Rh self-diffusion along the Σ11 (113)[1-10] symmetric tilt grain boundary in fcc Rh; r²SCAN (remark: this method missed its lab check); migration barrier of the Rh vacancy (along [1-10]) 0.77 eV; migration barrier of the Rh vacancy (along [33-2]) 1.69 eV; migration barrier of the Rh self-interstitial (along [1-10]) 0.66 eV; migration barrier of the Rh self-interstitial (along [33-2]) 0.93 eV
Rh self-diffusion along the coincidence interface of Rh(111) with β-Si3N4(0001), 25:3 heterointerface supercell, azimuthal angle 30°, misfit strain of 2% and 2% accommodated in Si3N4; PBEsol (remark: the same calculation in r2SCAN missed its lab check; an idealized interface); migration barrier of the Rh vacancy (along [-101]) 1.34 eV; migration barrier of the Rh vacancy (along [1-21]) 1.34 eV; migration barrier of the Rh self-interstitial (along [-101]) 2.46 eV; migration barrier of the Rh self-interstitial (along [1-21]) 2.46 eV